Calculated properties

| crystal | space group | system | theory | result |
|---|---|---|---|---|
| tetragonal Mg2PdNi | P4/mmm, tetragonal | Co at the Ni position, 12.5% Co-doped | PBEsol+SOC | density of states within about 0.4 eV of the Fermi level 0.415 states/eV per atom |
| SrPd2Ga3 | P6/mmm | Zr substituting for Sr, 25% Zr | r²SCAN | density of states within about 0.4 eV of the Fermi level 0.443 states/eV per atom |
| Ti6MoCo5 | Immm | Nb substituting for Ti (8-fold site), 1 in 12 | r²SCAN | density of states within about 0.4 eV of the Fermi level 0.597 states/eV per atom; spin polarisation near the Fermi level 56.89 %; net spin moment of the cell 7.009 μB; largest spin moment on one atom 1.282 μB |
| tetragonal Ti3VMo4Pd4 | I4mm, tetragonal | - | r²SCAN-L | density of states within about 0.4 eV of the Fermi level 0.683 states/eV per atom; energy of mixing from VMoPd and TiMoPd in the P4/nmm structure -2.354 meV/atom |